Computed values

Formula & System & Functional & Remark & Vertical level above valence band of Si0.75Ge0.25 (charge 0 to -1) [eV] & Relaxation energy after the vertical transition (charge 0 to -1) [eV] & Vertical level above valence band of Si0.75Ge0.25 (charge -1 to 0) [eV] & Relaxation energy after the vertical transition (charge -1 to 0) [eV] & Mass-weighted displacement ΔQ between the charge states (0/-1) [amu^½ Å] \\
\hline
a Ge vacancy near the interface of SiO2 on Si0.75Ge0.25(001) strained to Si & 6.1 Å into the Si0.75Ge0.25 from interface 2, at a site bonded to 1 Ge + 3 Si & HSE06 & one site in one model; a nearby site is lower; a lower state of another sort isn't counted; not converged with the cell's size; this method missed its lab check & 0.63 & 0.18 & 0.26 & 0.20 & 2.8 \\
N on Si's site near the interface of pseudomorphic Si0.75Ge0.25 on Si(001) & Si side of interface 1, 3.7 Å in, site bound to 4 Si & HSE06 & one site in one model; this method missed its lab check & 0.81 & 0.18 & 0.34 & 0.28 & 2.1 \\